Computed values

WC predicts that zinc-blende ZnSe (space group F-43m) has a bulk modulus K of 67 GPa. As measured, it has a bulk modulus of 62.4 GPa (zincblende).

r²SCAN predicts that Cs2TiClBr5 (space group I4mm) has a cell length a of 7.591 Å, a c-axis lattice parameter of 10.77 Å, a density of 4.007 g/cc and a ⟨dNN⟩ of 2.768 Å.

LDA gives infinite-layer SrCuO2 (space group P4/mmm) an average DOS within approximately ±0.2 eV of the Fermi level of 0.183 states/eV per atom and an average Fermi velocity of 6.631 10⁵ m/s.

HISS gives Ga4Al4Se7S (space group P3m1) a calculated Eg^dir of 2.407 eV.

HSE gives Co4P4Se3S (space group R3) (+1% biaxial strain in the (11-20) plane) a calculated Eg of 1.66 eV.

HSE gives Ti4FeAl5 (space group P4/mmm) (remark: doubtful: it includes the strain energy of another functional's geometry) a ΔHf of -0.33 eV/atom.

r²SCAN predicts that MgBeMn4Se6 (space group P3m1) has a highest spin magnetic moment among all atomic sites of 4.482 μB.

HSE gives CrWN2 (space group Cm) (-1.5% equibiaxial strain in (001)) a net magnetization of 0.00 μB per atom.

PET-OMAD-S (machine-learned potential) predicts that Hf4Pt2In5 (space group P2/m) (-1.5% equibiaxial strain in (001)) has a strain energy of 2.027 meV per atom and a mean in-plane normal stress in the tension-positive convention of -1.361 GPa.

r²SCAN predicts that Nb2Ir3Co3 (space group P-6m2) (lattice fixed to that of Mo2Ir3Co3) has a net magnetization of 0.36 μB per atom.

PBEsol+SOC gives RbLiCuSe2 (space group I-4m2) a calculated Eg of 0.00 eV.

optPBE-vdW gives CaCu2AsSb (space group P3m1) a volume per atom of 21.9 Å3/atom.